r²SCAN run on interstitial O at the Σ5 (310)[001] symmetric tilt grain boundary in rock-salt TiN, most stable site, one solute atom per 0.57 nm² finished: shortest O-Ti distance from the solute = 1.88 Å, shortest O-N distance from the solute = 2.22 Å, Bader charge of the O solute = -1.25 e, Voronoi volume of the O solute = 9.8 Å³